First-principles data

Calculations on the etch step *MoOF + *F → MoOF2(g) (the Mo is an adatom, and takes F from the terrace) on Mo(110) + 3.6 F nm⁻² (terrace) (cell area 1.12 nm²) with RPBE//r²SCAN+rVV10 (remark: not checked against measurements; the open-shell product is less sure) yield an overall reaction energy to the desorbed products of 3.40 eV, an energy of the desorbed gaseous product relative to its adsorbed state of 2.67 eV and an E_des of the product from its lowest-energy adsorbed state found of 2.89 eV.
Calculations on the elementary step CHNH* + * → CH* + NH* on Al-terminated Al3Ti(110) with rev-vdW-DF2 yield a C-N separation at the saddle point for the dissociating bond of 1.82 angstrom, a rigid-slab imaginary frequency at the first-order saddle point, given as a positive number of 468 1/cm, a Bader charge on the adsorbate in the transition state (net) of -2.48 e and a ZPE(TS) − ZPE(reactant state) of -0.09 eV.